{"formula": "Sn4Ag3Au2Ni3", "sg": "P2/m, #10", "xc": "MACE-MPA-0 (machine-learned potential)", "remark": "doubtful: it relaxed to a cell whose proportions differ from the given one's by over 8%", "ΔEf [eV per atom]": -0.03}
{"formula": "LaOBiS2", "case": "sheet", "xc": "r2SCAN meta-GGA", "remark": "doubtful: it includes the strain energy of another functional's geometry", "ΔEf [eV per atom]": -1.95}
{"formula": "Al2MnCu", "sg": "P4/mmm", "xc": "DFT (PBEsol)", "remark": "doubtful: it includes the strain energy of another functional's geometry", "ΔEf [eV per atom]": -0.24}
{"formula": "In2TeSe", "sg": "R3m, #160", "xc": "r2SCAN meta-GGA", "remark": "doubtful: it includes the strain energy of another functional's geometry", "ΔEf [eV per atom]": -0.55}
{"formula": "SnGe2Si5", "sg": "Amm2, #38", "xc": "DFT-LDA", "ΔEf [eV per atom]": 0.07}
{"formula": "PbCaBa2O", "sg": "P4/mmm, #123", "xc": "MS2", "remark": "doubtful: it includes the strain energy of another functional's geometry", "ΔEf [eV per atom]": -1.41}
{"formula": "W2MoC3", "sg": "Cm", "xc": "SCAN", "remark": "doubtful: it includes the strain energy of another functional's geometry", "ΔEf [eV per atom]": -0.12}
{"formula": "SnSiGe2", "sg": "Cm", "xc": "PET-OMAD-S (machine-learned potential)", "ΔEf [eV per atom]": 0.04}
{"formula": "Al2GaYO6", "sg": "R32, #155", "xc": "DFT-LDA", "remark": "doubtful: it includes the strain energy of another functional's geometry", "ΔEf [eV per atom]": -3.21}
{"formula": "InAlPAs", "sg": "P3m1", "xc": "PBE+D3(BJ)", "remark": "doubtful: it includes the strain energy of another functional's geometry", "ΔEf [eV per atom]": -0.31}
{"formula": "BiSbTe3", "sg": "P21/m, #11", "xc": "PET-MAD-S 1.6+D3(BJ) (machine-learned potential)", "ΔEf [eV per atom]": -0.22}
{"formula": "GaAlIn6P8", "sg": "P1, #1", "xc": "DFT (PBE)", "ΔEf [eV per atom]": -0.28}
{"formula": "HfSeTe", "sg": "P3m1, #156", "case": "isolated sheet, 1 monolayer", "xc": "vdW-DF-cx", "remark": "doubtful: it includes the strain energy of another functional's geometry", "ΔEf [eV per atom]": -1.02}
{"formula": "AgYCaGe", "sg": "C2/m, #12", "xc": "MACE-MPA-0 (machine-learned potential)", "ΔEf [eV per atom]": -0.50}
{"formula": "PbPd2Y2", "sg": "P4/mbm, #127", "xc": "DFT (PBEsol)", "ΔEf [eV per atom]": -0.87}
{"formula": "Ta2HfC3", "sg": "Immm, #71", "xc": "PET-OMAD-S (machine-learned potential)", "ΔEf [eV per atom]": -0.84}